{"formula": "Si(110):H", "case": "band of the Ge-H stretch of GeH bonded to three Si (one mode per cell) at the reacting site before the step H* + H* → H2(g) (at two bonded surface atoms (Si-H and Ge-H)), 1.3 nm² cell", "xc": "r²SCAN+rVV10", "harmonic wavenumber [cm-1]": 2063, "anharmonic wavenumber (Morse estimate) [cm-1]": 1982, "harmonic wavenumber with D in place of H [cm-1]": 1468}
{"formula": "low quartz (SiO2)", "case": "B–P complex (BSi–PSi), charge +1, C1 symmetry, local vibrational mode: the 2nd highest of 2, in a phonon gap", "xc": "PBEsol at r²SCAN's lattice", "remark": "its lab check passed, but had no case like this", "harmonic wavenumber [cm-1]": 989}